First-principles data

When NiRhAl₂ in P3m1, #156 is calculated with DFT-r2SCAN, the DOS within ~0.2 eV of E_F is 0.577 states/eV per atom, the mean magnitude of the group velocity on the Fermi surface is 4.176 10⁵ m/s, the Drude ħω_p (rms average over x, y and z) is 5.093 eV, the ħω_p,ab is 5.737 eV, the intraband plasma frequency ω_p (E ∥ c) is 3.465 eV and the orientationally averaged ρλ figure of merit is 9.720 10⁻¹⁶ Ω m².